Calculated properties

When the (11-20) face of Cr2 Mn3 V4 (P-3m1) (8.0 Å thick layer) is calculated with HSE, the work function is 4.78 eV. We ran mBEEF on the (110) surface of MgLa3Al2 (P4/mmm) (10.6 Å film) and found that its work function is 2.90 eV. When the (11-20) face of Ge1 Ni3 Pd1 Si1 (P3m1) (7.9 Å thick layer) is calculated with GGA-PBEsol, the work function is 5.01 eV. We ran HSE on the (001) surface of RhSn4 (I41/acd) (5.8 Å film) and found that its work function is 4.25 eV. We ran LDA on the (110) surface of WPd4Au (Pmmm) (9.1 Å film) and found that its work function is 5.46 eV. We ran BLYP on the (11-20) surface of SrPdP (P63/mmc) (10.2 Å film) and found that its work function is 3.34 eV. We ran GGA-PBEsol on a thin (110)-oriented layer of N1 S1 Zr4 (approximately 8 Å in thickness, {100}-oriented with respect to the parent tetragonal axes) and found that its work function is 3.15 eV. We ran r²SCAN on the (110) surface of TaAl (I41/amd) (11.1 Å film) and found that its work function is 4.10 eV. When the (101) face of As2 Nb5 Si1 (I4/mcm) (11.4 Å thick layer) is calculated with r2SCAN+SOC, the work function is 3.95 eV. We ran HSE on a (110) film of MoPtPd (about 11 Å thick (on the ordered crystal's own axes)) and found that its work function is 5.17 eV. When the (110) surface of MnRuIrGe (F-43m) (6.3 Å film) is calculated with r²SCAN, the work function is 4.61 eV. We ran r2SCAN+rVV10 on the (001) face of In4 Rh1 (P4/mmm) (6.0 Å thick layer) and found that its work function is 4.23 eV. We ran HSE12 on the (101) face of P1 Sn1 Sr4 (P4/mmm) (4.4 Å thick layer) and found that its work function is 2.16 eV. We ran BEEF-vdW on the (100) face of Ag1 La1 Zn2 (Pnma) (10.5 Å thick layer) and found that its work function is 3.38 eV. We ran optB88-vdW on the (101) surface of BaScAs (P4/nmm) (4.0 Å film) and found that its work function is 3.22 eV. We ran GGA-PBEsol on the (11-20) face of Co1 Fe3 Ni3 (R3m) (4.9 Å thick layer) and found that its work function is 4.39 eV. We ran GGA-PBEsol on the (101) face of Ni2 Si2 Sr1 (I4/mmm) (11.2 Å thick layer) and found that its work function is 4.43 eV. When the (101) surface of MgNb2Rh3 (P4/mmm) (11.2 Å film) is calculated with optB88-vdW, the work function is 4.35 eV. When the (001) face of Rh8 Sb2 Zr1 (Immm) (18.2 Å thick layer) is calculated with SG4, the work function is 4.70 eV. We ran GGA-PBEsol on the (11-20) face of F6 K1 Rh1 (R-3m) (11.3 Å thick layer) and found that its work function is 7.84 eV. We ran GGA-PBEsol on the (001) face of N1 V3 Zn2 (P4132) (6.5 Å thick layer) and found that its work function is 4.11 eV. We ran GGA-PBEsol on the (10-10) face of Au1 Pt1 (P63/mmc) (14.5 Å thick layer) and found that its work function is 5.59 eV. When a thin (11-20)-oriented layer of Al2 Mg1 Pt4 Y1 (approximately 9 Å thick, indexed in the ordered unit cell, with Li on the outermost Mg sites) is calculated with HSE, the work function is 4.35 eV. When the (010) face of Rb1 Sb1 (P21/c) (14.3 Å thick layer) is calculated with WC, the work function is 2.53 eV. We ran rev-vdW-DF2 on a sheet of Sn2Se3 (P-3m1) (1 layer) and found that its work function is 5.17 eV. When the (010) face of Ca3 Ga2 Ge2 (Immm) (11.1 Å thick layer) is calculated with HSEsol, the work function is 3.61 eV. When a lead atom occupying an antimony lattice site in a sheet of diantimony tritelluride (12.5% Pb-doped) is calculated with HSE (remark: doubtful), the work function is 5.24 eV. We ran GGA-PBEsol on the (110) face of Co3 Ti4 W1 (P4/mmm) (8.5 Å thick layer) and found that its work function is 4.35 eV. We ran HSE03 on the (110) surface of HfZr2NbN4 (P4/mmm) (6.7 Å film) and found that its work function is 2.16 eV. When the (101) surface of MnCo3Al2 (P4/mmm) (5.4 Å film) is calculated with GGA-PBEsol, the work function is 4.31 eV. We ran GGA-PBEsol on the (010) face of Mo3 Nb1 W2 (Cmmm) (14.2 Å thick layer) and found that its work function is 4.02 eV. When the (100) face of Ag2 La1 Pd5 (I4/mmm) (6.2 Å thick layer) is calculated with HSE (remark: doubtful), the work function is 3.91 eV.